Simulation summary

InGaB<sub>6</sub>N<sub>4</sub>P<sub>4</sub> (#8) by DFT-PBEsol => mean separation ⟨d⟩ between gallium and its 2 closest neighbors 1.946 Å, mean separation ⟨d⟩ between indium and its 2 closest neighbors 2.141 Å